First-principles data

Ga4In3Au4 in Immm, no. 71 / r2SCAN / gold 5d density of states at the Fermi energy per eV per gold atom: 0.084 / indium 5s density of states at the Fermi energy per eV per indium atom: 0.16 / indium 5p density of states at the Fermi energy per eV per indium atom: 0.31 / gallium 4s density of states at the Fermi energy per eV per gallium atom: 0.10 / gallium 4p density of states at the Fermi energy per eV per gallium atom: 0.30
Al5Pd4Sr2 in Pnma, no. 62 / r2SCAN / average Bader volume per Sr atom: 19.6 Å3 / average Bader volume per Pd atom: 30.1 Å3 / average Bader volume per Al atom: 11.5 Å3